Crystal & Symmetry & System & Method & Remark & Result & measured \\
\hline
hexagonal YInO$_{3}$ & P6$_{3}$cm & Sb$_{\mathrm{In}}$ defect, 1-in-6 replacement & HSE06 & doubtful: it includes the strain energy of another functional's geometry & substitutional energy 2.1 eV & - \\
(10-10) La$_{3}$IrPd$_{2}$Sn$_{3}$ surface & P-62m & thickness t = 19.6 Å & HSE06 & doubtful: it includes the strain energy of another functional's geometry & surface energy γ 1.1 J m-2 & - \\
6R-TaSe$_{2}$ & - & Hf$_{\mathrm{Ta}}$ defect (site 2 of 2), dopant: Hf, 5.56% & r²SCAN+rVV10 & - & a 3.482 Å; lattice constant c 37.98 Å; average distance from the dopant site to its 6 nearest neighbors 2.647 Å; relative change in volume per atom 0.779 % & - \\
Sr$_{2}$Ga$_{3}$ & Cmcm & neutral H$_{\mathrm{i}}$ defect, cell size N$_{atoms}$ = 50 & r²SCAN+SOC & - & electronic density of states near the Fermi level (within about 0.4 eV) 0.536 states/eV per atom & - \\
Pt$_{3}$Ag$_{2}$ & I4/mmm & - & r2SCAN & - & a 2.792 Å; lattice constant c 20.47 Å; calculated density 16.67 g/cm^3; nearest-neighbor distance averaged over all atoms 2.787 Å; minimum interatomic distance 2.784 Å & - \\
(110) Ti$_{4}$MoBi surface & C2/m & thickness t = 12.9 Å & HSEsol & - & electronic density of states near the Fermi level (within about 0.2 eV) 0.509 states/eV per atom & - \\
CrNi$_{5}$ & P-62m & - & MEAM (force field) & - & bulk elastic modulus 186 GPa & - \\
NbIrZn & P-62m & Ga$_{\mathrm{Zn}}$ defect, 1-in-9 replacement & vdW-DF3-opt1 & - & electronic density of states near the Fermi level (within about 0.4 eV) 0.704 states/eV per atom & - \\
(110) ScHfCu surface & I4mm & thickness t = 6.7 Å & BLYP & - & work function Φ 2.4 eV & - \\
Cd$_{5}$HgSe$_{3}$Te$_{3}$ & P3m1 & I$_{\mathrm{Se}}$ defect (site 1 of 3), 1-in-9 replacement & PBEsol & - & substitutional energy 0.6 eV & - \\
PdAu & Pmma & neutral Pd vacancy, 32-atom cell, Au-rich & HSE06 & doubtful: it includes the strain energy of another functional's geometry & E$_{form}$ 0.8 eV & - \\
GeSi$_{2}$N$_{4}$ & P2$_{1}$/m & Ga$_{\mathrm{Si}}$ defect (site 2 of 2), dopant: Ga, 12.5% & PBEsol+D3(BJ) & doubtful: the moment doesn't fit the electron count, so bands are partly filled on this k-mesh & total spin moment per cell 0.749 μB; largest atomic spin magnetic moment 0.269 μB & - \\
Cd$_{2}$Zn$_{6}$Se$_{5}$STe$_{2}$ & Cm & - & HSE06 & - & formation enthalpy -0.8 eV per atom & - \\
BiAs5Sb2Se4Te8 & Pm & - & B1WC & - & calculated E$_{gap}$ 0.6 eV & - \\
TiPtS$_{3}$Se & Cm & neutral V$_{\mathrm{Pt}}$ defect, supercell size: 36 atoms, reference: pure elements & rVV10 & - & E$_{form}$ 2.6 eV & - \\
(110) MnFe$_{3}$Co surface & Imm2 & thickness t = 7.9 Å & HSE06 & - & calculated E$_{gap}$ 0.0 eV & - \\
Ca$_{3}$Cu$_{3}$Zn$_{8}$ & C2/m & Mg$_{\mathrm{Zn}}$ defect (5-fold site), 1-in-16 replacement & BEEF-vdW & - & electronic density of states near the Fermi level (within about 0.4 eV) 0.441 states/eV per atom & - \\
Hg3STe2 & Cmc21 & (100) surface, 6.7 Å film & PBEsol & - & EA 4.2 eV & - \\
Ta3Nb8 & C2/m & - & PBEsol & - & bulk elastic modulus 189 GPa & - \\
UPS & P4/nmm & - & mBEEF & - & electronic density of states near the Fermi level (within about 0.4 eV) 1.392 states/eV per atom; spin polarization P close to the Fermi level 81.36 %; largest atomic spin magnetic moment 2.214 μB & ordered moment = 1.6 μB (ZrSiS type, for U) \\
Mo12Co3Ir & Fm-3 & - & PBEsol & - & volume per atom 14 Å^3/atom & - \\
Ti$_{10}$BC$_{5}$Si$_{4}$ & P2/m & - & r2SCAN & - & volume per atom 13 Å^3/atom & - \\
MgPt2In & I4/mmm & (100) surface, 10.4 Å film & r²SCAN+rVV10 & - & electronic density of states near the Fermi level (within about 0.2 eV) 0.386 states/eV per atom & - \\
2H-MoS$_{2}$ & P6$_{3}$/mmc & Ge$_{\mathrm{Mo}}$ defect, 1-in-8 replacement & PET-OMat-S (machine-learned potential) & doubtful: it includes the strain energy of another functional's geometry & substitutional energy 4.7 eV & - \\